At the PBEsol level, tetragonal Mn8B3C (P422, No. 89) shows a formation energy of -0.4 eV/atom.